{"compound": "metathesis reaction WO2(CH3)Cl + Al(CH3)3 → WO2(CH3)2 + Al(CH3)2Cl in the gas phase", "method": "transition-state theory with Eckart tunneling on PW6B95-D3(BJ)//ωB97X-D3(BJ)", "remark": "not checked against measurements; overstated, as the saddle lies below the reactants; the pair may be trapped as a complex", "log10(k∞/cm³ molecule⁻¹ s⁻¹) at 100 °C": -9.6, "log10(k∞/cm³ molecule⁻¹ s⁻¹) at 200 °C": -10.5, "log10(k∞/cm³ molecule⁻¹ s⁻¹) at 300 °C": -11.4, "log10(k∞/cm³ molecule⁻¹ s⁻¹) at 400 °C": -12.0}
{"compound": "hexagonal MoP", "space_group": "P-6m2, No. 187", "system": "substrate-free layer, 1.13 nm thick, parallel to the (11-20) plane, slab of 7 atomic layers, ordered O adlayer (5.6 atoms/nm²) on the top surface, 300 K, transport along [0001], projected onto atomic spheres", "method": "DFT-r2SCAN", "remark": "magnetic here, unlike the bulk, perhaps spuriously; functionals differ widely on its moments", "proportion of the total ballistic conductance G_bal on the Mo and P atoms of plane 6 from the top [%]": 12.6, "proportion of the total ballistic conductance G_bal on the Mo and P atoms of plane 7 from the top [%]": 18.9}
{"compound": "amorphous mixed oxide of indium, gallium and zinc in the atomic proportions 4:1:1", "system": "metal atom (of those within 4 Å) whose 1s level changes most at interstitial H (charge +1)", "method": "r2SCAN ΔSCF", "remark": "not checked against measurements; a learned potential made the glass; without the cell's charged background, about 0.2 eV higher per unit of positive charge; some sites include a lasting rearrangement of the glass", "ΔEB(Zn 2p) relative to the Zn average in the defect-free film (mean of 4 sites where the atom is Zn) [eV]": -0.01, "lowest Zn 2p binding energy shift among 4 Zn sites with respect to the Zn average in the defect-free film [eV]": -0.47, "ΔBE(Zn 2p) relative to the Zn mean in the defect-free film (max of 4 Zn sites) [eV]": 0.36}
{"compound": "amorphous InGaO_x (In/Ga = 2/1)", "system": "O atom (bonded to 4 In; 3.08 Å from the defect) at an O vacancy holding one H (charge -1; as H on metal; the missing O was bonded to 2 In and 1 Ga; nearest metals Ga at 1.8 Å, In at 2.0 Å, In at 2.4 Å, In at 3.4 Å and In at 3.5 Å)", "method": "DFT-r2SCAN", "remark": "such values missed their lab check; a learned potential made the glass; it may ionize in a larger cell; metals trap two of the electrons, and in HSE06 such forms are almost never as stable as charge +1; includes a lasting rearrangement of the glass", "oxygen-17 quadrupolar coupling C_Q [MHz]": 1.95, "η (EFG)": 0.85}
{"compound": "tetragonal TiSrO3", "system": "Co dopant on a Ti site, charge -2, spin 3/2, about Ci symmetry, nucleus: Co with 6 O at 2.05 Å, part of the defect and with the most spin", "method": "DD-PBE0 on HSE06 geometries", "remark": "some of the distortion may be the host's own", "Voronoi spin population of the atom [electrons]": 2.692}
{"compound": "SiCl2F2* dissociation to SiCl2F* + F* on the Ti5Si3(0001) surface exposing both Si and Ti", "method": "RPBE//rev-vdW-DF2", "remark": "the program warned about an electronic state; the barrier may be too low, as DFT didn't follow the whole path; it probably has a faster way to split", "activation energy from the adsorbed reactant [eV]": 0.14, "apparent activation energy relative to the gas-phase reactant [eV]": -0.83}
{"compound": "the reaction Ir(hfac)(CO)2* → Ir(CO)2* + hfac* on Ir(211) precovered with 5.5 CH3 per nm²", "system": "1.82 nm² cell, hfac: hexafluoroacetylacetonate", "method": "harmonic transition-state theory on rev-vdW-DF2", "remark": "this method missed its lab check on clean surfaces' barriers; may be too fast, as any rise to the separated fragments isn't counted", "log₁₀ of the forward rate constant kf (s⁻¹) at 200 °C": 8.0, "log₁₀ of the forward rate constant kf (s⁻¹) at 300 °C": 8.9, "log₁₀ of the forward rate constant kf (s⁻¹) at 400 °C": 9.5, "log₁₀ of the reaction probability per gas-surface collision at 300 °C, without blocking by the layer": 0.0}
{"compound": "HfO2/SiO2 on Si(110)", "system": "O atom (bonded to 2 Si at 1.60 Å with an angle of 153°; 2.3 Å from the defect's centre; 1.9 Å into the amorphous SiO2 from the SiO2/HfO2 interface nearest the channel's lower face) at interstitial H (charge -1; 0.6 Å into the amorphous SiO2 from the SiO2/HfO2 interface nearest the channel's lower face) in a stack", "method": "DFT-HSE06", "remark": "one small model of the interface", "ground-state IAO charge of O [e]": -0.92}